DFT results

crystal  system  method  shift of the defect formation energy on -1.5% hydrostatic volume change, q = -1, Fermi level pinned at the valence band maximum [meV]  shift of the defect formation energy on +1.5% hydrostatic volume change, q = -1, Fermi level pinned at the valence band maximum [meV]  strain-induced change in formation energy of the defect in charge state -1 with the Fermi level at the valence band maximum, most favourable orientation, (001) biaxial strain of -2% [meV]  strain-induced change in formation energy of the defect in charge state -1 with the Fermi level at the valence band maximum, most favourable orientation, (001) biaxial strain of +2% [meV]  ΔE_form (-1% strain, uniaxial stress ∥ [110], q = -1, E_F at VBM, most stable orientation) [meV]  ΔE_form (+1% strain, uniaxial stress ∥ [110], q = -1, E_F at VBM, most stable orientation) [meV]
InP  Na_{In}, most stable geometry for each charge state  DFT-HSE06  48  -54  -46  -220  -52  -62